{"formula": "Sr2Gd2O5", "sg": "Pbam", "xc": "r2SCAN", "density [g/cm³]": 6.57, "energy above competing phases [meV/atom]": 28, "cohesive energy [eV/atom]": 6.23}
{"formula": "Cu2MoTe5", "sg": "P-1", "xc": "r²SCAN+rVV10", "density [g/cm³]": 6.66, "energy above competing phases [meV/atom]": 48, "cohesive energy [eV/atom]": 3.45, "states at Fermi level [per eV per atom]": 0.25}
{"formula": "tetragonal Cu₅LaSi", "sg": "No. 140", "xc": "r2SCAN", "density [g/cm³]": 7.31, "energy above competing phases [meV/atom]": 274, "cohesive energy [eV/atom]": 4.03, "states at Fermi level [per eV per atom]": 0.72}
{"formula": "monoclinic Ni₃NbP₃", "sg": "No. 11", "case": "spin-restricted", "xc": "r²SCAN+rVV10", "density [g/cm³]": 7.03, "cohesive energy [eV/atom]": 5.19, "states at Fermi level [per eV per atom]": 0.20}